Computed values

| Crystal | Symmetry | Method | Calculated absorption threshold measured from the band-gap energy [eV] | Direct absorption edge (α = 10 μm⁻¹) [eV] | 589 nm absorption coefficient due to k-conserving transitions [per μm] | Ideal solar cell efficiency η (thickness L = 0.5 μm, direct absorption) [%] |
|---|---|---|---|---|---|---|
| tetragonal RbAg2AsS4 | I-42m, No. 121 | r2SCAN+rVV10 shifted to the HSE06 gap | 1.04 | 2.87 | 0.00 | 4.9 |